First-principles data

| Compound | Space group | System | Functional | Remark | Largest spin moment on one atom [μB] |
|---|---|---|---|---|---|
| Tl₄Cr₂F₂I₅Cl | C2/m | - | HISS | - | 3.367 |
| (1 0 1)-oriented MnPt₄Ni₅ surface | P4/m | slab thickness = 9.2 Å | HSE06 | doubtful: the result may have an error that comes from the set-up or the analysis | 4.217 |
| (1 0 1)-oriented Sc₃RhCo₂ surface | P4/mmm | slab thickness = 5.9 Å | r2SCAN | - | 1.732 |
| SrRuP₂O₈ | C2/m | - | r2SCAN | - | 1.246 |
| LiSc₂RuO₆ | P2₁/c | - | PBEsol | not the ground state | 1.611 |
| Ag₂CrBr₆ | R3̄ | - | HSEsol | - | 3.071 |
| RbZn₂BO₃Br₂ | R32 | Ga at the Zn position, substitution level 1/8 | r2SCAN | doubtful: the result may have an error that comes from the set-up or the analysis | 0.203 |
| Ca₆VS₈ | Fm3̄m | - | HSE06 | - | 1.138 |
| copper(II) metasilicate (CuSiO₃) | Pmma | - | r2SCAN | not the ground state | 0.719 |
| MnFe3CoPd2Ni | C2/m | - | HSE06 | - | 4.038 |
| MgZn₆Se₅Te₂ | R3m | neutral vacant Zn site (site 2 of 6), 42-atom host supercell | AM05 | - | 0.001 |
| (0 1 0)-oriented Mn₃ReO₆ surface | P2₁/c | slab thickness = 7.8 Å | PBEsol | not the ground state; doubtful: the result may have an error that comes from the set-up or the analysis | 3.967 |